DFT-PBE gives gallium replacing aluminum (Ga_Al) (site 2 of 3) in Al5 W1 (No. 182) (1 in every 30 substituted) a D(E) averaged from about 0.4 eV below to about 0.4 eV above EF of 0.186 states/eV per atom. r2SCAN+D4 predicts that a neutral In vacancy in InGaS2 (P63mc) (under +1.5% of biaxial strain in the (0001) plane, 32-atom cell) has a total spin moment per cell of 0.995 μ_B and a maximum local spin moment of 0.177 μ_B. DFT-PBEsol predicts that Fe1 Ni6 Pt1 (No. 225) has a crystal density of 11.18 g/cm^3, an average nearest-neighbor distance ⟨dNN⟩ of 2.511 Å, a cell length a of 7.102 Å, a mean Pt–neighbor distance (12 nearest neighbors) of 2.511 Å and a mean Fe–neighbor distance (12 nearest neighbors) of 2.511 Å. DFT (LDA) gives a nanosheet of epsilon-InSe (layer count 2) a valence band maximum below the vacuum level of 5.8 eV. DFT-PBE gives ordered Ba0.5Ca0.5SnO3 (No. 225) an E_f of -2.1 eV atom⁻¹. MACE-MPA-0+D3(BJ) (machine-learned potential) predicts that ScInGa2O6 (R3) has a bulk modulus of 169 GPa. PBE0@PBE gives H1 Li1 S1 (No. 26) a theoretical largest energy gap near the Fermi level of 5.412 eV and a theoretical occupied-unoccupied gap of 5.412 eV. DFT (r2SCAN) predicts that Cd4 O1 S3 (No. 221) has a mean atomic volume of 19 Å³/atom.